Calculated properties

compound  space group  theory  occupation n_4p per Rb atom  rubidium 4p band centre (filled states only, valence band top at zero) [eV]  occupation n_3p per K atom  potassium 3p band centre (filled states only, valence band top at zero) [eV]  occupation n_5p per I atom  iodine 5p band centre (filled states only, valence band top at zero) [eV]
Rb3K4LiI8  R-3m  r²SCAN+rVV10  6.0  -9.33  6.0  -12.31  5.7  -0.59